Computed values

| compound | case | theory | remark | result |
|---|---|---|---|---|
| clean (110)-oriented InAs surface | In atom (in C2H6In; bonded to 2 C, and to As of the surface) of the adsorbed product of the step InMe3 → InMe2* + Me*, surface coverage 0.64 nm⁻² | PBEsol ΔSCF on r2SCAN+rVV10 geometries | its lab check passed, but had no case like this; the product may have lower forms | In 3d5/2 core-level shift with respect to the substrate line 0.57 eV |
| OH-terminated amorphous InGaZnO4 (6.9 OH nm⁻²) | surface In atom (bonded to 5 O, and to O of the adsorbate; 1.2 Å below the adsorbate-free surface's top heavy atom) beside the adsorbed product of the step O-Sn(OMe)3* + H2O → O-Sn(OH)(OMe)2* + MeOH (earlier: Sn(OMe)4 monomer binds at O-H and loses OMe as MeOH), surface coverage 0.86 nm⁻² | r2SCAN ΔSCF on r2SCAN+rVV10 geometries | its lab check passed, but had no case like this; one small patch, and a learned potential made the glass; the surface is metastable, as it has a lower form; the product may have lower forms | In 3d5/2 core-level shift with respect to the substrate line 0.53 eV; In 3d5/2 XPS shift due to initial-state effects, measured from the substrate's own peak 0.25 eV; screening component of the substrate-referenced indium 3d5/2 binding-energy shift 0.28 eV |